Calculated properties

α-cristobalite SiO2(101) with 4.9 single silanols per nm², band of the O-H stretch of hydrogen-bonded OH bonded to Hf and Si (one mode per cell) at the reacting site before the step O-HfCl3* + MeNH2 → O-HfCl2(NHMe)* + HCl (earlier: HfCl4 binds at O-H and loses Cl as HCl), 1.6 nm² cell by r²SCAN+rVV10 (remark: such values missed their lab check in r2SCAN+rVV10; rough for a hydrogen-bonded group) -> anharmonic vibrational frequency in the Morse approximation 3326 cm⁻¹